formula	space group	measured	method	remark	result
BiMn2O5	Pbam	-	HSE	-	largest atomic moment 3.28 μB; magnetisation 0.00 T; lead of parallel spins over the best other order -11 meV per magnetic atom
CaMn6Sn6	P6/mmm, no. 191	-	r²SCAN	-	largest atomic moment 3.77 μB; magnetisation 0.00 T; size of the spin polarisation at Fermi level 0.00 %; lead of parallel spins over the best other order -21 meV per magnetic atom
Cr3Fe3Li4O16Sb2	Cm, no. 8	-	r²SCAN+U	the magnetic order is undecided	largest atomic moment 3.94 μB; magnetisation 0.32 T; lead of parallel spins over the best other order -37 meV per magnetic atom
Co3Zn5	Cmmm, no. 65	-	r²SCAN	-	largest atomic moment 1.66 μB; magnetisation 0.53 T; size of the spin polarisation at Fermi level 1 %; lead of parallel spins over the best other order 5 meV per magnetic atom
Pt3Rh	I4/mmm, no. 139	-	r²SCAN	-	largest atomic moment 0.98 μB; magnetisation 0.40 T; size of the spin polarisation at Fermi level 7 %; lead of parallel spins over the best other order 48 meV per magnetic atom
Sr2BiOsO6	C2/m	-	r²SCAN	-	largest atomic moment 1.37 μB; magnetisation 0.00 T; lead of parallel spins over the best other order -38 meV per magnetic atom
monoclinic vanadium sesquioxide	-	ordered moment = 1.2 μB (monoclinic, for V, low-temperature insulating phase)	r²SCAN+U	the magnetic order is undecided	largest atomic moment 1.46 μB; magnetisation 0.00 T
C40 vanadium disilicide	P6422, no. 181	-	r²SCAN	the magnetic order is undecided	largest atomic moment 0.18 μB; magnetisation 0.06 T; size of the spin polarisation at Fermi level 16 %; lead of parallel spins over the best other order 1 meV per magnetic atom